PBEsol ΔSCF on r2SCAN+rVV10 geometries predicts that a C atom (bonded to 3 H and C) of intact adsorbed EtI on bare Ru(0001) (coverage 0.99 per nm²) (remark: not checked against measurements; at best metastable, as a reacted form is lower) has a core-level C 1s binding-energy shift (relative to C bonded to 3 H and C in gaseous EtI, after adding the adsorbate-free surface's work function) of -1.20 eV.